Simulation summary

Within rev-vdW-DF2, the reaction H2O2* → OOH* + H* on Rh(111) precovered with 3.0 CH2CHCH2 per nm² (1.01 nm² cell) (remark: a reactant or product has no intact minimum) is found to have a d(O–H) at the transition state for the bond being cleaved of 1.48 Å, an imaginary frequency of the transition state (magnitude, rigid slab) of 559 cm⁻¹, a net charge on the adsorbate at the saddle point (Bader partitioning) of -0.35 e and a change in forward activation energy on including zero-point energy of -0.19 eV.